{"compound": "ordered PbS0.2Se0.8", "space_group": "No. 71", "method": "r2SCAN meta-GGA", "mean atomic volume [A^3/atom]": 28.9}